First-principles data

At the r²SCAN+rVV10 on rescaled rev-vdW-DF2 geometries level, N diffusion into the Cu(100) surface (the most weakly bound atom of an adsorbed layer of 5.1 N atoms/nm² (3 per cell), with the others left on the surface, from its most stable site on the surface to that up to 2.15 Å deep) (remark: not checked against measurements; metastable, as a structure with two adatoms bonded lies lower) shows an overall barrier (without zero-point energy) of 1.48 eV.
At the PBEsol on HSE06 geometries level, Mg on Ga's site next to Mn on Ga's site in wurtzite GaN (P63mc) (charge 0, spin 3/2, about Cs symmetry, nucleus: Mn with 4 N at 1.81 to 1.94 Å, part of the defect and with the most spin) shows a net spin on the atom (in its Voronoi cell) of 2.682 electrons.
At the ωB97X-D3(BJ) level, the transition state of the gas-phase silylation Ni(dmap)2 + SiH2Cl2 → Ni(SiHCl2)(dmap) + Hdmap (triplet path, step 2 of 2; Hdmap: 1-dimethylamino-2-propanol, dmap: 1-dimethylamino-2-propoxide) shows a magnitude of the imaginary frequency of 124 cm-1, a Ni-Cl distance (additional bond between the two reactants) of 2.71 Å, a Ni-Cl Mayer bond order (additional bond between the two reactants) of 0.23, a total Hirshfeld charge on the first reactant's atoms of 0.32 e and a net spin population on the first reactant's atoms of 1.98.
According to r²SCAN molecular dynamics, the recoil ejection of H2O from the surface of rearranged form of amorphous SiO2 with OH, then modified (added HF: 4.1 per nm²) (kick along the outward normal to the group H2O as a whole, which has no covalent bonds to the surface and whose H is outermost, 1.45 nm² cell at 0 K, one trajectory after a recoil of 1.048 eV) (remark: may be off, as the trajectory didn't conserve energy well; a learned potential made the glass) has a greatest force pulling the H2O back of 0.36 eV/Å, a rise of the H2O at the greatest force of 0.72 Å, an angle of its flight from the normal (as the H2O comes clear) of 28 degrees, a kinetic energy of its lateral motion (as the H2O comes clear) of 0.08 eV, a kinetic energy of its rotation and vibration (as the H2O comes clear) of 0.00 eV and a kinetic energy of the slab (as the H2O comes clear) of 0.08 eV.